First-principles data

AgCuHf2Ge4 [P-4m2] / r2SCAN / average volume per atom 16.9 Å^3/atom
CuAu2Ag7 [Pm] / r2SCAN / density 11.99 g/cm^3 / mean nearest-neighbour distance 2.789 Å / lattice constant a 7.027 Å / unit-cell parameter b 2.896 Å / lattice parameter c 8.497 Å / lattice parameter β (conventional cell) 103.8 degrees
InSc6YN8 [R3m], point defect V_Sc (q = 0) (site 4 of 6), 48-atom cell / r²SCAN+rVV10 (remark: doubtful: the moment doesn't fit the electron count, so bands are partly filled on this k-mesh) / total spin magnetic moment of the cell 2.119 μB / max. atomic spin moment m_s 0.388 μB
GeSi12C3 [P1], neutral Si vacancy (site 9 of 12), 32-atom cell / HSE06 / average DOS within approximately ±0.4 eV of the Fermi level 0.126 states/eV per atom
Ba4CaTe5 [R-3m], (11-20) surface, 4.8 Å film / HISS / electron affinity 1.81 eV
Al3Ru2 [I4/mmm], point defect Cu_Ru, 1 in 10 / MACE-MPA-0 (machine-learned potential) / energy of substitution 1.21 eV
AlAg3 [R-3m], (11-20)-oriented surface, 4.3 Å film / r2SCAN / mean nearest-neighbour distance 2.701 Å / slab thickness between the outermost nuclei 2.875 Å / minimum distance between any two atoms 2.661 Å
Li4SSe [P4/mmm], point defect V_S (q = 0), 48-atom cell / HSE06 / calculated largest gap near E_F 2.133 eV / calculated E_LUMO − E_HOMO 1.580 eV
Be2LiNaAs2 [P-3m1], (11-20)-oriented surface, 7.6 Å film / HSE06 / surface energy σ 0.63 J m⁻²
IrAl7Pd8 [P1], middle pair / PBEsol (remark: doubtful: the cell, or its vacuum, may be too small for this result) / defect–defect interaction energy (negative if attractive) -0.380 eV
PtIr3 [P4/mmm], point defect V_Ir (q = 0) (next to 12 Ir), 48-atom cell / rev-vdW-DF2 / average DOS within approximately ±0.4 eV of the Fermi level 1.095 states/eV per atom
ZnTiZr4 [P4/mmm], (110)-oriented surface, 6.5 Å film / PBEsol / average DOS within approximately ±0.2 eV of the Fermi level 1.424 states/eV per atom
InNb2Hf2 [I4/mmm], point defect Mg_In, 1 in 5 / r2SCAN / lattice constant a 3.412 Å / lattice parameter c 17.42 Å / mean distance between the dopant and its 14 nearest neighbours 3.229 Å / ΔV_atom/V_atom 0.018 %
Zn3Mg2SSe4 [Imm2] / r2SCAN / enthalpy of formation -1.12 eV/atom
AlGa7AsSb7 [R3m], point defect Al_Sb (q = 0) (site 7 of 7), 48-atom cell / PBEsol (remark: doubtful: the moment doesn't fit the electron count, so bands are partly filled on this k-mesh) / total spin magnetic moment of the cell 0.654 μB / max. atomic spin moment m_s 0.055 μB
Tl2CsH3F6 [C2/m] / PBEsol / average volume per atom 20.2 Å^3/atom